DFT results

HSE06 run on rhombohedral intermetallic Ba₄SrCa₂ (space group R3̄m, rhombohedral) finished: B_0 = 10 GPa
MACE-MPA-0 (machine-learned potential) run on monoclinic intermetallic MnRuBi₄ (space group P2/m, monoclinic) finished: B_0 = 58 GPa
MACE-MPA-0 (machine-learned potential) run on PdPt3Si8 (space group C2/m) finished: B_0 = 166 GPa
PET-OMat-S+D3(BJ) (machine-learned potential) run on monoclinic barium copper bismuth telluride BaCuBiTe₃ (space group P2₁/m, monoclinic) finished: B_0 = 32 GPa
PBEsol run on monoclinic intermetallic CrPd₃Au (space group C2/c, monoclinic) (remark: not the ground state) finished: B_0 = 178 GPa
r²SCAN run on cubic magnesium mercury telluride Mg₃HgTe₄ (space group P4̄3m, cubic) finished: B_0 = 38 GPa
PET-OMAD-S (machine-learned potential) run on rhombohedral zinc platinum silicide Zn₂Pt₃Si (space group R3̄m, rhombohedral) finished: B_0 = 182 GPa
PBEsol run on orthorhombic strontium palladium oxide Sr₂PdO₄ (space group Pbam, orthorhombic) finished: B_0 = 103 GPa
PET-OMat-S (machine-learned potential) run on monoclinic InGa₅PAs₅ (space group Cm, monoclinic) finished: B_0 = 58 GPa
PBEsol run on orthorhombic intermetallic CaPtAl₃ (space group Fmm2, orthorhombic) finished: B_0 = 84 GPa
PET-MAD-S 1.6 (machine-learned potential) run on monoclinic francium thallium iodide Fr₂Tl₃I₅ (space group C2/m, monoclinic) finished: B_0 = 11 GPa
PBEsol run on orthorhombic intermetallic NbMo₃ (space group Immm, orthorhombic) finished: B_0 = 257 GPa
PBEsol run on rhombohedral strontium bismuth oxide SrBiO₃ (space group R3̄, rhombohedral) finished: B_0 = 108 GPa
PBEsol run on tetragonal tin zinc antimonide SnZn₂Sb₂ (space group I4cm, tetragonal) finished: B_0 = 50 GPa
PBEsol run on YScCu (space group P4/nmm) finished: B_0 = 67 GPa
PBEsol run on CaMgF4 (space group I41md) finished: B_0 = 79 GPa